Calculated properties

When Sc2CuAg (P4/mmm) is calculated with PBEsol, the aggregate shear-wave velocity VS is 2.448 km s⁻¹ and the Debye temperature ΘD from the average sound velocity is 311.4 K.

We ran HSE06+BSE on ZnCdAlGa3O8 (P-1) and found that its index of refraction at 589 nm (excitons included) is 2.017.

We ran HSE06 on CsKH2S2 (Pm) and found that its computed band gap is 4.05 eV.

We ran WC on ScTaN2 (P63/mmc) and found that its computed band gap is 0.00 eV.

When Al4TeSeS2 (R3m) is calculated with r²SCAN+D3(BJ), the a is 3.738 angstrom, the c is 49.10 angstrom, the density ρ is 3.174 g/cc, the average nearest-neighbor distance is 2.435 angstrom, the shortest Se–neighbor distance in the first coordination shell is 2.441 angstrom and the distance from Se to its farthest first-shell neighbor is 2.441 angstrom.

We ran r²SCAN+D3(BJ) on HfSeTe (P3m1) (+3% biaxial strain in the (0001) plane) and found that its wavenumber of the lowest-lying optical phonon at the Brillouin zone centre (negative if imaginary) is 90.71 1/cm.

When MgGeS2 (P63mc) is calculated with r²SCAN+rVV10, the directional harmonic mean hole mass ⟨1/mh*⟩⁻¹ is 0.866 mₑ.

When WCu3 (Pm-3m) is calculated with AM05, the electronic DOS in a window of about ±0.2 eV centered on the Fermi energy is 1.732 states/eV per atom, the mean Fermi velocity ⟨vF⟩ is 1.912 10⁵ m/s, the spin polarization near the Fermi level is -10.57 % and the maximum local spin moment is 0.261 Bohr magnetons.

We ran PBEsol on CuBi3O6 (P2/m) (remark: doubtful) and found that its low-frequency dielectric constant is 45.6.

We ran r²SCAN on Mg4Zn2GeO8 (I4/mmm) and found that its average high-frequency dielectric constant is 3.405, its polarization-averaged long-wavelength refractive index is 1.845 and its extraordinary minus ordinary refractive index is 0.005.

We ran r²SCAN on Ca2HgGe (I4/mmm) and found that its a is 5.249 angstrom, its c is 7.335 angstrom, its density ρ is 5.807 g/cc, its average nearest-neighbor distance is 3.202 angstrom and its average nearest-neighbor distance around Ca (CN = 8) is 3.202 angstrom.

We ran r²SCAN on SrAuPtSi2 (I-4m2) (on the lattice of SrAuCuSi2) and found that its out-of-plane (c-axis) ρλ product is 13.87 10⁻¹⁶ Ω m².

When antimony triselenide (P21/m) is calculated with PBEsol, the wavenumber of the lowest-lying optical phonon at the Brillouin zone centre (negative if imaginary) is 39.01 1/cm.

When NdPdGa6 (P4/mmm) is calculated with SevenNet-l3i5 (machine-learned potential), the ΔEf is -0.49 eV/atom.

We ran r²SCAN on PtAl4 (R-3m) (on the lattice of NiAl4) and found that its electronic DOS in a window of about ±0.2 eV centered on the Fermi energy is 0.334 states/eV per atom.

When Hf3ZrTa4N4 (I4mm) is calculated with PET-OMat-S (machine-learned potential), the ΔEf is -1.17 eV/atom.

We ran SCAN+rVV10 on Hf2ZrTi3N6 (C2/m) and found that its ΔEf is -2.01 eV/atom.

When Rb2Ag2TiSe4 (C222) is calculated with r²SCAN, the a is 6.200 angstrom, the lattice parameter b is 13.80 angstrom, the c is 6.159 angstrom, the density ρ is 4.730 g/cc, the average nearest-neighbor distance is 2.723 angstrom and the average nearest-neighbor distance around Ag (CN = 4) is 2.649 angstrom.

When Ba5SrO2Se4 (C2/m) is calculated with PBEsol, the low-frequency dielectric constant is 19.9.

We ran HSE06 on Ti2WAl3 (P2/m) and found that its electronic DOS in a window of about ±0.4 eV centered on the Fermi energy is 0.487 states/eV per atom and its ω_max(Γ) of the simulation cell is 358.0 1/cm.

We ran r²SCAN on HfRuRhGa (F-43m) (+3% biaxial strain in the (001) plane) and found that its wavenumber of the lowest-lying optical phonon at the Brillouin zone centre (negative if imaginary) is 152.5 1/cm.

When NbW3 (P4/mmm) is calculated with r²SCAN+rVV10, the volume per atom is 16.3 Å³ per atom.

We ran optPBE-vdW on RuNO2F6 (Cmmm) (at 6 GPa) and found that its maximum local spin moment is 2.061 Bohr magnetons.

We ran HSE06 on SrLaPdIn (F-43m) (remark: doubtful: it includes the strain energy of another functional's geometry) and found that its ΔEf is -0.55 eV/atom.